First-principles data

4H-carborundum, Ag at the Si position (Ag$_{Si}$), 4H polytype, charge +1, spin 1, on the hexagonal site of Si, about C1 symmetry, nucleus: Si with 4 C at 1.85 to 1.88 Å, 1.85 Å from the atom with the most spin | r2SCAN on HSE06 geometries (remark: the isotropic part lacks core polarization) | A$_{iso}$(²⁹Si) 9.88 MHz | silicon-29 dipolar hyperfine coupling constant (A∥ − A$_{iso}$)/2 0.15 MHz